Simulation summary

DFT-r2SCAN gives AlCu3 (P63/mmc) a minimum unscreened plasma energy over polarizations of 7.68 eV and a lowest bulk plasmon energy of 13.83 eV.

DFT-r2SCAN gives Ni9BaP5 (P63/mmc) a minimum unscreened plasma energy over polarizations of 1.64 eV, a lowest bulk plasmon energy of 16.27 eV and a width of the hyperbolic region of 0.00 eV.

DFT-r2SCAN predicts that Pt5P2 (C2/c) has a minimum unscreened plasma energy over polarizations of 3.13 eV, a lowest bulk plasmon energy of 21.86 eV and a width of the hyperbolic region of 0.00 eV.

DFT-r2SCAN predicts that Ru3AlGe2 (P4/mmm) has a minimum unscreened plasma energy over polarizations of 5.64 eV, a lowest bulk plasmon energy of 22.84 eV and a width of the hyperbolic region of 0.00 eV.

DFT-r2SCAN gives Ni2VB4 (Immm) a minimum unscreened plasma energy over polarizations of 2.52 eV.

DFT-r2SCAN gives Mn2TaB4 (Immm) a minimum unscreened plasma energy over polarizations of 3.74 eV, a lowest bulk plasmon energy of 23.39 eV and a width of the hyperbolic region of 0.00 eV.

DFT-r2SCAN gives Pt2Pd2Fe (I4/mmm) a minimum unscreened plasma energy over polarizations of 2.14 eV, a lowest bulk plasmon energy of 22.46 eV and a width of the hyperbolic region of 0.00 eV.

DFT-r2SCAN predicts that Co5B2P (I4/mcm) has a minimum unscreened plasma energy over polarizations of 2.89 eV, a lowest bulk plasmon energy of 23.13 eV and a LSPR quality factor −ε′/ε″ (λ = 633 nm) of 0.03.

DFT-r2SCAN predicts that TiP2 (Pnma) has a minimum unscreened plasma energy over polarizations of 1.71 eV.

DFT-r2SCAN gives GaPt3 (I4/mcm) a minimum unscreened plasma energy over polarizations of 3.76 eV, a lowest bulk plasmon energy of 22.31 eV and a width of the hyperbolic region of 0.00 eV.

DFT-r2SCAN predicts that Rh6MgAs4 (P-6m2) has a minimum unscreened plasma energy over polarizations of 2.79 eV, a lowest bulk plasmon energy of 21.16 eV and a width of the hyperbolic region of 0.00 eV.

DFT-r2SCAN gives InEu (P4/mmm) a minimum unscreened plasma energy over polarizations of 4.14 eV.

DFT-r2SCAN predicts that Ta8B11 (Imm2) has a minimum unscreened plasma energy over polarizations of 3.83 eV, a lowest bulk plasmon energy of 22.26 eV and a width of the hyperbolic region of 0.00 eV.

DFT-r2SCAN predicts that Cu3Pt5 (R-3m) has a minimum unscreened plasma energy over polarizations of 5.71 eV, a lowest bulk plasmon energy of 21.54 eV and a width of the hyperbolic region of 0.00 eV.